1. orthorhombic calcium zirconate (Pnma), gap: G0W0: the Bethe-Salpeter equation (on r2SCAN's bands) BSE binding energy of the lowest singlet exciton 0.555 eV, energy offset ΔE of the lowest optically bright exciton from the lowest singlet state 34 meV, energy of the first non-dark singlet exciton relative to the lowest singlet 34 meV, total oscillator strength of the first bright excitonic transition 1.20 per nm³, oscillator strength f of the lowest-energy bright exciton, maximized over light polarization 3.6 per nm³, E(S1) − E(T1) 68.4 meV
2. Hf3CeO8 (P-1): the Bethe-Salpeter equation (on r2SCAN's bands) BSE binding energy of the lowest singlet exciton 1.117 eV, E(S1) − E(T1) 132.7 meV, energy of the first non-dark singlet exciton relative to the lowest singlet 0.000 meV
3. TiSc2O5 (Cmc21): the Bethe-Salpeter equation (on r2SCAN's bands) BSE binding energy of the lowest singlet exciton 0.960 eV, E(S1) − E(T1) 208.0 meV, oscillator strength f of the lowest-energy bright exciton, maximized over light polarization 0.58 per nm³, total oscillator strength of the first bright excitonic transition 0.19 per nm³, energy of the first non-dark singlet exciton relative to the lowest singlet 3 meV, energy offset ΔE of the lowest optically bright exciton from the lowest singlet state 3 meV
4. HgRbCl3 (Pnma): the Bethe-Salpeter equation (on r2SCAN's bands) BSE binding energy of the lowest singlet exciton 1.312 eV, energy offset ΔE of the lowest optically bright exciton from the lowest singlet state 13 meV, energy of the first non-dark singlet exciton relative to the lowest singlet 13 meV, total oscillator strength of the first bright excitonic transition 0.34 per nm³, oscillator strength f of the lowest-energy bright exciton, maximized over light polarization 1.0 per nm³, E(S1) − E(T1) 576.5 meV
5. SnO(SO4) (C2/c): the Bethe-Salpeter equation (on r2SCAN's bands) BSE binding energy of the lowest singlet exciton 1.168 eV, E(S1) − E(T1) 342.9 meV, oscillator strength f of the lowest-energy bright exciton, maximized over light polarization 1.8 per nm³, total oscillator strength of the first bright excitonic transition 0.59 per nm³, energy of the first non-dark singlet exciton relative to the lowest singlet 331 meV, energy offset ΔE of the lowest optically bright exciton from the lowest singlet state 331 meV
6. MoAl2O6 (P42/mnm), gap: G0W0: the Bethe-Salpeter equation (on r2SCAN's bands) BSE binding energy of the lowest singlet exciton 0.518 eV, energy of the first non-dark singlet exciton relative to the lowest singlet 518 meV, E(S1) − E(T1) 35.5 meV
7. Sc3YO6 (Ia-3): the Bethe-Salpeter equation (on r2SCAN's bands) BSE binding energy of the lowest singlet exciton 0.577 eV, energy of the first non-dark singlet exciton relative to the lowest singlet 201 meV, E(S1) − E(T1) 29.3 meV
8. AlGeO3 (P-31m), gap: G0W0: the Bethe-Salpeter equation (on r2SCAN's bands) BSE binding energy of the lowest singlet exciton 0.506 eV, energy offset ΔE of the lowest optically bright exciton from the lowest singlet state 0.000 meV, energy of the first non-dark singlet exciton relative to the lowest singlet 0.000 meV, total oscillator strength of the first bright excitonic transition 3.37 per nm³, oscillator strength f of the lowest-energy bright exciton, maximized over light polarization 10.1 per nm³, E(S1) − E(T1) 527.1 meV
9. YRbP4O12 (C2/c): the Bethe-Salpeter equation (on r2SCAN's bands) BSE binding energy of the lowest singlet exciton 1.084 eV, E(S1) − E(T1) 63.1 meV, energy of the first non-dark singlet exciton relative to the lowest singlet 38 meV
10. barium trisulfide (P-421m): the Bethe-Salpeter equation (on r2SCAN's bands) BSE binding energy of the lowest singlet exciton 0.315 eV, E(S1) − E(T1) 385.8 meV, energy of the first non-dark singlet exciton relative to the lowest singlet 0.000 meV
11. Ti2Sc2O7 (Fd-3m): the Bethe-Salpeter equation (on r2SCAN's bands) BSE binding energy of the lowest singlet exciton 0.320 eV, energy offset ΔE of the lowest optically bright exciton from the lowest singlet state 0.000 meV, energy of the first non-dark singlet exciton relative to the lowest singlet 0.000 meV, total oscillator strength of the first bright excitonic transition 0.39 per nm³, oscillator strength f of the lowest-energy bright exciton, maximized over light polarization 0.39 per nm³, E(S1) − E(T1) 48.4 meV
12. Zr3GeO8 (I-42m): the Bethe-Salpeter equation (on r2SCAN's bands) BSE binding energy of the lowest singlet exciton 0.750 eV, energy of the first non-dark singlet exciton relative to the lowest singlet 0.000 meV, E(S1) − E(T1) 42.8 meV